First-principles data

Within LAK on r²SCAN geometries, a Zn atom (bonded to 4 O at 1.91 to 2.03 Å) in amorphous InGaZnO$_4$ (defect-free, melt-quenched sample 6) (remark: such values missed their lab check; a learned potential made the glass) is found to have a ⁶⁷Zn quadrupole coupling constant (C_Q) of 20.9 MHz.
The band of the O-H stretch of hydrogen-bonded OH bonded to Si (the lower in wavenumber of 2 such; one mode per cell) at the reacting site before the step O-SiHCl2* + H2O → O-SiHCl(OH)* + HCl (earlier: SiHCl3 binds at O-H and loses Cl as HCl) on amorphous SiO2 with 4.1 OH per nm² (1.5 nm² cell) was studied in PBEsol (remark: one small patch, and a learned potential made the glass), where its avg. bond length (stretching bonds) equals 1.002 Å.